Computed values

## CaZrRh2In10 (Pmmm), -3.6% uniaxial strain along [001], other dimensions held
PET-MAD-S 1.6 (machine-learned potential) results
strain-induced change in total energy: 11.25 meV per atom
axial stress under uniaxial loading (tensile positive): -4.616 GPa

## H2TaNbO6 (R3, no. 146)
SevenNet-0 (machine-learned potential) results
formation energy per atom: -2.0 eV per atom

## lithium bismuthate (R3c, no. 161), keeping the LiNbO3 lattice
LAK results
theoretical band gap: 1.5 eV
experimental value: unstrained LiBiO3 (Pccn): optical gap = 1.7 eV (diffuse reflectance)

## HfNbC2 (R-3m, no. 166)
GGA-PBE results
density of electronic states g(E) within roughly 0.2 eV on either side of the Fermi level: 0.321 states/eV per atom
average Fermi velocity: 6.315 10⁵ m/s